Computed values

DFT-r2SCAN run on a-In–Ga–Zn–O with cation ratio In:Ga:Zn = 3:1:1, In atom (bonded to 5 O; 3.17 Å from the defect) at interstitial H (charge -1; as a hydroxyl; nearest metals Zn at 2.6 Å, In at 2.9 Å, In at 2.9 Å, Ga at 3.0 Å and In at 3.1 Å) (remark: such values missed their lab check, which had only other elements; a learned potential made the glass; it may ionize in a larger cell; metals trap two of the electrons, and in HSE06 such forms are almost never as stable as charge +1) finished: ¹¹⁵In quadrupolar coupling constant C_Q = -239 MHz, quadrupolar asymmetry parameter ηQ = 0.23
DFT-PBEsol run on Zr-doped wurtzite Al0.75Sc0.25N with Zr on 6.25% of cation sites and charge-compensating vacancies on 2.08% of cation sites, -3% biaxially strained (0001) film, disorder represented by a single Al32Sc12Zr3N48 SQS, concerted polarization flip through the flat-layered hexagonal structure (remark: not checked against measurements) finished: energy barrier for polarization reversal = 344.4 meV per formula unit, energy of the switched state relative to the initial state, with the dopant sites unchanged = 8.0 meV per formula unit, Ps along c (ΔP/2) = 120.0 μC/cm2
rev-vdW-DF2 run on O diffusion along the metastable form of the coincidence interface of Mo(110) with two sheets of graphene, graphene strained by -0.1% and -2.6% to fit a 16:22 surface-cell match at 6.2° rotation (remark: the same calculation in r2SCAN missed its lab check; an idealized interface; the clean interface may be only metastable) finished: ΔE_sub of O relative to the most stable O state there = 0.86 eV
PBE0-D3(BJ)/SMD//B3LYP-D4 with no outer waters and a literature proton hydration energy run on the aqueous half-reaction [WOF3(OH)(H2O)] + e⁻ ⇌ [WOF3(OH)(H2O)]⁻ (remark: the same calculation in ωB97M-V/SMD missed its lab check; the method's mean absolute error on like measurements is 0.38 V) finished: standard half-cell reduction potential versus SHE = -0.37 V
HSE06 on r2SCAN geometries run on amorphous-phase InGaZnO4, Ga atom (bonded to 4 O; 3.28 Å from the defect) at an O vacancy holding one H (charge -1; as H on metal; the missing O was bonded to 2 Ga and 1 Zn; nearest metals Ga at 1.4 Å, Zn at 1.9 Å, Ga at 2.3 Å, Ga at 3.0 Å and Zn at 3.4 Å) (remark: such values missed their lab check; a learned potential made the glass; it may ionize in a larger cell; metals trap two of the electrons, and in HSE06 such forms are almost never as stable as charge +1) finished: quadrupole interaction constant C_Q of the ⁷¹Ga nucleus = -11.6 MHz
rev-vdW-DF2 + harmonic transition-state theory run on outward diffusion of O at the Si-terminated tetragonal MoSi2(112) surface, the most weakly bound atom of an adsorbed layer of 9.7 O atoms/nm² (8 per cell), with the others left on the surface, from its most stable site up to 2.15 Å deep to that on the surface (remark: not checked against measurements; the layer reconstructs the surface, and other reconstructions may be lower; a whole plane shifted sideways, so it may depend on the slab's size; metastable, as a structure with a displaced host atom lies over 1 eV lower) finished: log10 k (k in s⁻¹) at 200 °C = 9.0, log10 k (k in s⁻¹) at 300 °C = 9.7, log10 k (k in s⁻¹) at 400 °C = 10.2
PBEsol + defect scattering theory run on Al3Ti [I4/mmm, no. 139], hydrogen–vacancy complex (H_i–V_Ti), D0_22 structure (remark: not checked against measurements) finished: orientationally averaged specific residual resistivity (dilute limit) = 39.8 μΩ cm per at.%
r2SCAN+rVV10//rev-vdW-DF2 run on reaction Al(iPr-amd)I2* → AlI2* + iPr-amd* on Al/Cu-terminated θ-CuAl2(101), iPr-amd: N,N'-diisopropylacetamidinate (remark: the same calculation in rev-vdW-DF2 missed its lab check) finished: activation energy (Ea) relative to the adsorbed reactant state = 0.43 eV, apparent activation energy relative to the gas-phase reactant = -1.08 eV